Simulation summary

Q: What does a mean-field microkinetic model on optB88-vdW//rev-vdW-DF2 (worse than guessing on published processes) give for thermally activated ALD of PtSi using PtF6/SiH3Cl cycles on PtSi(011) terminated by silicon (cell edges b < a < c) (doses: 10 Pa for 2 s then 100 Pa for 10 s, with 5 s purges) (remark: this model missed its lab check; some by-products' volatility is assumed; saturation is unsure, as dense layers rebuild the surface; no growth of PtSi; that may be false, as this functional puts deposition too far uphill)?
A: The net areal density of Pt atoms added per cycle at 100 °C is 0.00 atoms/nm², the net areal density of Si atoms added per cycle at 100 °C is 0.00 atoms/nm², the net areal density of Pt atoms added per cycle at 200 °C is 0.00 atoms/nm², the net areal density of Si atoms added per cycle at 200 °C is 0.00 atoms/nm², the net areal density of Pt atoms added per cycle at 300 °C is 0.00 atoms/nm² and the net areal density of Si atoms added per cycle at 300 °C is 0.00 atoms/nm².